First-principles data

AuInBi(112̄0) surface in P6₃mc, thickness t = 9.0 Å by HSE12s → calculated E_gap 0.00 eV